DFT results

Calculations on the (010) surface of Pd2SbAs2P in Pca21 with DFT (r2SCAN) (remark: on (010), next to As) yield a DFT-r2SCAN reaction barrier for H2S dissociation starting from the free molecule and clean surface of 0.36 eV, a r2SCAN activation energy for dissociation of adsorbed H2S of 0.51 eV, a DFT-r2SCAN transition-state energy for bond cleavage in H2S of 0.36 eV and a final-state energy for H2S dissociation onto adjacent sites (r2SCAN) of -0.63 eV.

Calculations on a (51-1) slab of MnPd8Cu2 in C2/m, #12 with DFT (r2SCAN) (remark: on (51−1), with the saddle 0.64 eV below the gas) yield a DFT-r2SCAN reaction barrier for H2S dissociation starting from the free molecule and clean surface of 0.00 eV.

Calculations on the (001) surface of Pd5AlTe in P4/mmm with DFT (r2SCAN) (remark: on (001), with the saddle 0.17 eV below the gas) yield a DFT-r2SCAN reaction barrier for H2S dissociation starting from the free molecule and clean surface of 0.00 eV.

Calculations on a (106) slab of Mg5Rh2Pt4Sn in P4/mmm, #123 with DFT (r2SCAN) (remark: on (106), with the saddle 0.69 eV below the gas) yield a DFT-r2SCAN reaction barrier for H2S dissociation starting from the free molecule and clean surface of 0.00 eV.

Calculations on the (111) surface of Pd6PbTe in Fm-3m with DFT (r2SCAN) (remark: on the Pd3Pb side of (111), with the saddle 0.30 eV below the gas) yield a DFT-r2SCAN reaction barrier for H2S dissociation starting from the free molecule and clean surface of 0.00 eV.

Calculations on a (001) slab of Mn2Pd5Pb in C2/m, #12 with DFT (r2SCAN) (remark: on (001), with the saddle 0.01 eV below the gas) yield a DFT-r2SCAN reaction barrier for H2S dissociation starting from the free molecule and clean surface of 0.00 eV.

With DFT (r2SCAN), we obtain for the (100) surface of NiSn in C2/m (remark: on the first side of (100)) a DFT-r2SCAN reaction barrier for H2S dissociation starting from the free molecule and clean surface of 0.00 eV.

Calculations on a (0001) slab of Ni6As5Te3 in P-3m1, #164 with DFT (r2SCAN) (remark: on (0001), S next to Te, H to As) yield a DFT-r2SCAN reaction barrier for H2S dissociation starting from the free molecule and clean surface of 0.91 eV, a r2SCAN activation energy for dissociation of adsorbed H2S of 1.00 eV, a DFT-r2SCAN transition-state energy for bond cleavage in H2S of 0.91 eV and a final-state energy for H2S dissociation onto adjacent sites (r2SCAN) of 0.83 eV.

Calculations on the (111) surface of L12 TiPt3 in Pm-3m with DFT (r2SCAN) (remark: on (111), with the saddle 0.58 eV below the gas) yield a DFT-r2SCAN reaction barrier for H2S dissociation starting from the free molecule and clean surface of 0.00 eV.

Calculations on a (111) slab of L12 PtAu3 with DFT (r2SCAN) (remark: on (111), with the saddle 0.47 eV below the gas) yield a DFT-r2SCAN reaction barrier for H2S dissociation starting from the free molecule and clean surface of 0.00 eV.